{"compound": "SiMe3Cl adsorbed on amorphous SiO2 with 2.1 OSiMe3 and 2.1 OH per nm²", "system": "molecular adsorbate, areal density 0.69 nm⁻²", "method": "RPBE-D3//r²SCAN+rVV10", "remark": "not checked against measurements; one small patch, and a learned potential made the glass", "electronic adsorption energy ΔE_ads, exothermic negative [eV]": -0.49}